Computed values

Sr2Mg4BiSb3 in Amm2 / r²SCAN+rVV10 (remark: doubtful) / CBM effective mass 0.31 m0
Ca2LuS3 in P-3m1 / PBEsol / compression modulus 76 GPa
AgGaTeS in I212121 / PBEsol / formation energy per atom -0.3 eV atom⁻¹
KLiTlSb in R3m / r2SCAN / cell volume per atom 32 A^3/atom
Ir7Rh in Fm-3m / r2SCAN / formation energy per atom 0.0 eV atom⁻¹
GaAl2As3 in I-4m2 / r2SCAN / cell volume per atom 23 A^3/atom
Zr2AuCu in P4/mmm / OFR2 / formation energy per atom -0.3 eV atom⁻¹
LiCaAs in P63/mmc, lattice fixed to that of LiSrAs / GW (G0W0 from HSE06) / calculated E_gap 2.1 eV